Compound  Space group  Theory  Result
La$_6$PtP$_2$Se$_3$  C2/m, #12  r2SCAN+rVV10  single-crystal elastic constant C44 55.3 GPa; single-crystal elastic constant C55 29.6 GPa; single-crystal elastic constant C66 28.7 GPa; single-crystal elastic constant C15 6.4 GPa; single-crystal elastic constant C25 -5.5 GPa; single-crystal elastic constant C35 -2.8 GPa
TiTa$_2$S$_4$  C2/m, #12  DFT-r2SCAN  single-crystal elastic constant C44 78.8 GPa; single-crystal elastic constant C55 70.6 GPa; single-crystal elastic constant C66 57.9 GPa; single-crystal elastic constant C15 -17.0 GPa; single-crystal elastic constant C25 23.7 GPa; single-crystal elastic constant C35 3.1 GPa
MgHfMoO6  P42nm  DFT-r2SCAN  single-crystal elastic constant C11 231 GPa; single-crystal elastic constant C12 152 GPa; single-crystal elastic constant C13 113 GPa; single-crystal elastic constant C33 383 GPa; single-crystal elastic constant C44 82.3 GPa; single-crystal elastic constant C66 175 GPa
Ge$_2$AsTe$_4$  C2/m, #12  r2SCAN+rVV10  single-crystal elastic constant C46 7.0 GPa
C$_{32}$H$_{28}$MnO$_{10}$  P$\bar{1}$, #2  r2SCAN+rVV10  single-crystal elastic constant C11 21.3 GPa; single-crystal elastic constant C12 19.9 GPa; single-crystal elastic constant C13 21.0 GPa; single-crystal elastic constant C22 32.6 GPa; single-crystal elastic constant C23 28.1 GPa; single-crystal elastic constant C33 47.9 GPa
PtAuGa$_2$  C2/m, #12  DFT-r2SCAN  single-crystal elastic constant C46 3.8 GPa
Zr$_2$Ta$_3$Ga$_4$  P2$_1$/c, #14  DFT-r2SCAN  single-crystal elastic constant C44 90.1 GPa; single-crystal elastic constant C55 89.4 GPa; single-crystal elastic constant C66 105 GPa; single-crystal elastic constant C15 5.1 GPa; single-crystal elastic constant C25 -1.4 GPa; single-crystal elastic constant C35 -5.9 GPa
Sr$_2$CaYS$_4$  P2/m, #10  DFT-r2SCAN  single-crystal elastic constant C44 56.1 GPa; single-crystal elastic constant C55 54.5 GPa; single-crystal elastic constant C66 43.4 GPa; single-crystal elastic constant C15 -15.6 GPa; single-crystal elastic constant C25 16.5 GPa; single-crystal elastic constant C35 -0.7 GPa
Zr$_4$NiRu  I422, #97  DFT-r2SCAN  single-crystal elastic constant C11 168 GPa; single-crystal elastic constant C12 155 GPa; single-crystal elastic constant C13 76.4 GPa; single-crystal elastic constant C33 150 GPa; single-crystal elastic constant C44 22.6 GPa; single-crystal elastic constant C66 23.2 GPa
AgCr$_2$O$_6$  P$\bar{1}$, #2  r2SCAN+U  single-crystal elastic constant C45 -0.6 GPa; single-crystal elastic constant C46 -0.3 GPa; single-crystal elastic constant C56 0.3 GPa
Ag$_2$Ga$_2$Te$_3$S  C2, #5  r2SCAN+rVV10  single-crystal elastic constant C44 21.3 GPa; single-crystal elastic constant C55 14.8 GPa; single-crystal elastic constant C66 27.8 GPa; single-crystal elastic constant C15 -9.2 GPa; single-crystal elastic constant C25 1.5 GPa; single-crystal elastic constant C35 2.3 GPa
Ru$_2$GeSb  Pmc2$_1$, #26  DFT-r2SCAN  single-crystal elastic constant C11 249 GPa; single-crystal elastic constant C12 91.7 GPa; single-crystal elastic constant C13 123 GPa; single-crystal elastic constant C22 263 GPa; single-crystal elastic constant C23 130 GPa; single-crystal elastic constant C33 277 GPa